DFT results

Ca2SeH2 [I4/mmm, No. 139] by PBEsol (remark: doubtful) => effective mass of electrons 0.45 m0
Os4Si3Ge [R3, No. 146] by SCAN => effective mass of electrons 1.54 m0